Computed values

r²SCAN ΔSCF on r²SCAN+rVV10 geometries predicts that a surface Ta atom (bonded to 5 N, and to N of the adsorbate; 0.4 Å below the adsorbate-free surface's top heavy atom; one of 2 alike) beside intact adsorbed W(NtBu)2(NMe2)2 on bare cubic TaN(100), distorted (coverage 0.65 per nm²) (remark: its lab check passed, but had no case like this; the thin slab distorts; the surface is metastable, as it has a lower form; the slab is probably too thin, so it may be 0.4 eV off; its calibration, in a metal, may not carry over; at best metastable, as a reacted form is lower; a bond of the surface opens) has a Ta 4f7/2 BE (vs. EF, one-point calibration to experiment) of 23.89 eV.